Simulation summary

formula, space group, functional, result
SrCa2Rh, Pnma, DFT (r2SCAN), elastic constant C44 6.7 GPa; elastic constant C55 17.7 GPa; elastic constant C66 21.9 GPa
K2Sc2HfS6, C2/m, DFT (r2SCAN), magnitude of CQ(Sc) 1.52 MHz; highest pure quadrupole resonance frequency of scandium 0.318 MHz; electric field gradient Vzz at Hf -1.92 ×10²¹ V/m²; η of the EFG at Hf 0.83; magnitude of CQ(Hf) 156 MHz; highest pure quadrupole resonance frequency of hafnium 31.0 MHz
C26H24Br2CoN4O8, P-1, r2SCAN+rVV10, formation energy from the elements -0.31 eV per atom
TaW, Cmme, DFT (r2SCAN), plasma energy 7.12 eV; rms band velocity at the Fermi level 6.94 ×10⁵ m/s; figure of merit ρ0λ 7.32 ×10⁻¹⁶ Ω m²; min. plasma freq. 6.65 eV; max. plasma freq. 7.73 eV; ρλ along the most favorable axis 6.16 ×10⁻¹⁶ Ω m²